## α-cristobalite SiO2(101) with 4.9 single silanols per nm², reaction O-H* + SnEt4 → O-SnEt3* + C2H6 (first ligand exchange), 1.63 nm² cell
HSE06-D3(BJ)//r2SCAN+rVV10 results
slab LUMO energy relative to vacuum after the reaction step (any gaseous product removed): -0.92 eV